DFT results

Cs$_{2}$LiAlF$_{6}$ in #225 was studied in DFT-HSE06, where its magnetization M equals 0.00 μB per atom. Within DFT-PBE, TiB4 in Immm is found to have an average volume per atom of 8.6 Å3/atom.